According to RPA@r2SCAN, D022 niobium trialuminide has an enthalpy of formation of -0.46 eV per atom.
At the TM level, CoAu2SnIn (P3m1) (spins ferromagnetic) shows a volume per atom of 18.9 A^3/atom.
At the DFT-PBEsol level, ordered Zr0.5Ti0.5Si0.5Ge0.5 (Pmmm) shows a density of electronic states g(E) within roughly 0.2 eV on either side of the Fermi level of 0.513 states/eV per atom and a ⟨vF⟩ of 4.217 10⁵ m/s.
According to SevenNet-0 (machine-learned potential), Sb4 Se8 Si1 (F-43m) has a volume per atom of 29.9 A^3/atom.
At the DFT-r2SCAN level, UFeS3 (Cmcm) (+2.4% uniaxial strain along [001], other dimensions held) (remark: doubtful: it relaxed to a cell whose proportions differ from the given one's by over 8%) shows a net magnetization of 1.20 Bohr magnetons per atom.
At the DFT-r2SCAN level, Ca1 Sn2 Te3 (Immm) shows a volume per atom of 32.7 A^3/atom.
According to SevenNet-l3i5 (machine-learned potential), Ga1 N6 Sc4 Y1 (P2/m) has a volume per atom of 11.8 A^3/atom.
According to DFT-r2SCAN, MgCdZnHgTe4 (Pmm2) (+2% uniaxial strain along [010], other dimensions held) has a mean NN distance of 2.783 Å, a shortest Te nearest-neighbour distance of 2.692 Å and a largest Te–ligand distance in the first coordination shell of 2.854 Å.
According to MACE-MPA-0 (machine-learned potential), Hf2TaTiCr8 (P-4m2) has an enthalpy of formation of -0.12 eV per atom.
At the DFT-r2SCAN level, Au1 Pd6 Pt1 (P4/mmm) shows a bulk modulus B of 191 GPa.
At the DFT (LDA) level, ordered BaMg0.75Zn0.25 (P4/mmm) (+2.4% biaxial strain in the (001) plane) shows a density of electronic states g(E) within roughly 0.2 eV on either side of the Fermi level of 0.810 states/eV per atom, an E_strain of 3.746 meV/atom and a mean in-plane stress (negative in compression) of 0.599 GPa.
According to DFT (LDA), Ag1 Cl1 Rb2 (Cmcm) has an enthalpy of formation of -1.04 eV per atom.